Computed values

six-coordinated surface site of GaF3(01-12), reaction Ga(NMe2)3* → Ga vacancy + Ga(NMe2)3(g) at a top Ga atom (originally bonded to 6 F), cell area 2.01 nm² by rev-vdW-DF2//r²SCAN+rVV10 (remark: not checked against measurements; a state may be metastable) → energy required for desorption of the etch product 4.55 eV
fluorinated monoclinic HfO2(-111), with 18.3 F per nm², reaction Hf(OCH3)4* → Hf vacancy + Hf(OCH3)4(g) at a top Hf atom (originally bonded to 6 F; already out on the surface, 6.3 Å from its lattice site), in a rebuilt form of the surface, 1.31 nm² cell by RPBE//r²SCAN+rVV10 (remark: not checked against measurements; includes a rearrangement of the surface; the surface has many rebuilt forms, and lower ones may exist; the surface is metastable, as it has a lower form) → energy required for desorption of the etch product -0.33 eV